First-principles data

Q: What does hybrid DFT (HSE06) give for Ca3As2P (space group P-62m)?
A: The frequency of the lowest Γ-point optical mode (negative values denote imaginary frequencies) is 91.64 cm^-1.

Task: estimate the PET-MAD-S 1.6 (machine-learned potential) result for hexagonal Si2CGe (space group P63mc).
Answer: frequency of the lowest Γ-point optical mode (negative values denote imaginary frequencies) 78.89 cm^-1

Task: estimate the SevenNet-l3i5 (machine-learned potential) result for orthorhombic Sc2Ni2Si (space group Immm) (-1.5% biaxial strain in the (001) plane).
Answer: frequency of the lowest Γ-point optical mode (negative values denote imaginary frequencies) 127.3 cm^-1

Task: estimate the DFT (r2SCAN) result for cubic ScCdNi4 (space group F-43m) (on the lattice of ScMnNi4).
Answer: frequency of the lowest Γ-point optical mode (negative values denote imaginary frequencies) 138.7 cm^-1

Q: What does DFT-PBEsol give for Fe6SiGe2 (space group P-62m)?
A: The frequency of the lowest Γ-point optical mode (negative values denote imaginary frequencies) is 94.67 cm^-1.

Task: estimate the DFT-PBEsol result for rhombohedral zinc zirconate (space group R-3).
Answer: frequency of the lowest Γ-point optical mode (negative values denote imaginary frequencies) 122.4 cm^-1, orientationally averaged electronic relative permittivity ε_r,∞ 4.992, direction-averaged n(0) 2.234 and birefringence Δn (n_e − n_o) -0.155

Task: estimate the DFT-PBEsol result for cubic MnCoNiSn (space group F-43m) (on the lattice of MnCoNiAl).
Answer: frequency of the lowest Γ-point optical mode (negative values denote imaginary frequencies) 223.4 cm^-1

Q: What does DFT (r2SCAN) give for tetragonal MgAl2Se4 (space group P-42m)?
A: The frequency of the lowest Γ-point optical mode (negative values denote imaginary frequencies) is 93.38 cm^-1, the orientation-averaged phonon thermal conductivity at room temperature is 12.81 W/m·K, the lattice thermal conductivity perpendicular to the c axis at room temperature is 15.29 W/m·K, the κ_ph ∥ c at room temperature is 7.845 W/m·K and the directionally averaged lattice thermal conductivity at room temperature without isotope scattering is 13.53 W/m·K.

Task: estimate the DFT-PBEsol result for monoclinic GeBiF5 (space group C2/c).
Answer: frequency of the lowest Γ-point optical mode (negative values denote imaginary frequencies) -115.1 cm^-1, orientationally averaged electronic relative permittivity ε_r,∞ 3.057 and direction-averaged n(0) 1.748

Task: estimate the DFT (r2SCAN) result for orthorhombic Cs2AgTaSe4 (space group Fddd) (+2% uniaxial strain along [010]).
Answer: frequency of the lowest Γ-point optical mode (negative values denote imaginary frequencies) 13.26 cm^-1

Task: estimate the EAM (force field) result for orthorhombic CoNiAgAl (space group Pmm2).
Answer: frequency of the lowest Γ-point optical mode (negative values denote imaginary frequencies) 85.22 cm^-1

Task: estimate the hybrid DFT (HSE06) result for MgAs4O8 (space group P-1) (remark: doubtful: it relaxed to a cell whose proportions differ from the given one's by over 8%).
Answer: frequency of the lowest Γ-point optical mode (negative values denote imaginary frequencies) -211.0 cm^-1